Simulation summary

r2SCAN meta-GGA predicts that Nb₂Ge in I4/mmm, tetragonal has a Debye temperature from elastic wave velocities of 421.3 K.
PET-OMat-S (machine-learned potential) gives Al₂GaAs₃ in P3m1, trigonal a Debye temperature from elastic wave velocities of 358.8 K.
r2SCAN meta-GGA gives PbCo₂Fe in Fm3̄m, cubic a Debye temperature from elastic wave velocities of 315.1 K.
r2SCAN meta-GGA predicts that YSi₃ in Cmcm, orthorhombic (2 GPa) has a Debye temperature from elastic wave velocities of 527.7 K.
r2SCAN meta-GGA gives RaMgPH in P3m1 a Debye temperature from elastic wave velocities of 271.4 K.
DFT (PBEsol) gives WHf₂ in C2/m, monoclinic a Debye temperature from elastic wave velocities of 263.6 K.
DFT (PBEsol) predicts that BiSr₂SbO₆ in C2/m, monoclinic has a Debye temperature from elastic wave velocities of 358.1 K.
r2SCAN meta-GGA gives In5PAs3Sb in Imm2 a Debye temperature from elastic wave velocities of 244.1 K.
r2SCAN meta-GGA predicts that BiIn₅Se₄ in Immm, orthorhombic has a Debye temperature from elastic wave velocities of 190.3 K.
PET-OMat-S (machine-learned potential) gives UPdSn in P6/mmm a Debye temperature from elastic wave velocities of 160.6 K.
DFT (PBEsol) gives BiBaSbO₆ in P312, trigonal (in the BaBiAsO₆ lattice) a Debye temperature from elastic wave velocities of 309.4 K.
DFT (PBEsol) predicts that GaAlNiY in Cmc2₁, orthorhombic has a Debye temperature from elastic wave velocities of 396.7 K.